Calculations on InScCO (P6₃mc) with r²SCAN yield a V/N of 14.0 Å^3/atom. With RPA@r²SCAN, we obtain for GaTi₂N (P6₃/mmc) a formation enthalpy of -1.22 eV per atom. Calculations on MgRh5 (P-62m) with r²SCAN+D3(BJ) yield a mean density of states in a window of roughly ±0.2 eV centred on E_F of 1.104 states/eV per atom. With B1WC, we obtain for chalcopyrite AgGaS2 (I-42d) a theoretical E_g of 2.10 eV. When AgGaS2 (I-42d) is measured, the band gap is 2.64 eV (300 K, direct, absorption).